a-In–Ga–Zn–O with cation ratio In:Ga:Zn = 3:1:1, O atom (bonded to 3 In and 1 Ga; 3.04 Å from the defect) at interstitial H (charge -1; as a hydroxyl; nearest metals Ga at 2.5 Å, In at 2.7 Å, Ga at 2.7 Å, In at 2.9 Å and Ga at 3.1 Å); HSE06 on r²SCAN geometries (remark: such values missed their lab check; a learned potential made the glass; it may ionize in a larger cell; metals trap two of the electrons, and in HSE06 such forms are almost never as stable as charge +1; includes a lasting rearrangement of the glass); quadrupole coupling C_Q of ¹⁷O 2.08 MHz
amorphous Ga-Zn-O with Ga:Zn = 1:5, O atom (bonded to 4 Zn; 3.89 Å from the defect) at interstitial H (charge -1; as H on metal; nearest metals Zn at 1.7 Å, Zn at 1.7 Å, Ga at 2.9 Å, Zn at 3.2 Å and Zn at 3.2 Å); LAK on r²SCAN geometries (remark: such values missed their lab check; a learned potential made the glass; usually not the lowest form at this charge); quadrupole coupling C_Q of ¹⁷O -1.55 MHz
amorphous In-Ga-O with In:Ga = 1:1, O atom (neighbours Ga at 1.90 Å (which has 4 O), In at 2.05 Å (5 O), In at 2.16 Å (5 O); 2.36 Å from the defect) at interstitial H (charge -1; as H on metal; nearest metals Ga at 1.7 Å, In at 1.9 Å, Ga at 2.9 Å, Ga at 3.0 Å and In at 3.5 Å); HSE06 on r²SCAN geometries (remark: such values missed their lab check; a learned potential made the glass; usually not the lowest form at this charge); quadrupole coupling C_Q of ¹⁷O 5.02 MHz; field-gradient asymmetry η 0.27
amorphous In-Ga-O with In:Ga = 3:1, O atom (of a hydroxyl; neighbours In at 2.24 Å (which has 6 O), In at 2.28 Å (5 O), In at 2.33 Å (6 O); H at 1.004 Å; 1.0 Å from the defect) at interstitial H (charge +1; as a hydroxyl; nearest metals In at 2.6 Å, In at 2.6 Å, In at 2.6 Å, In at 2.8 Å and In at 3.2 Å); HSE06 on r²SCAN geometries (remark: such values missed their lab check; a learned potential made the glass; includes a lasting rearrangement of the glass); quadrupole coupling C_Q of ¹⁷O -3.70 MHz; field-gradient asymmetry η 0.56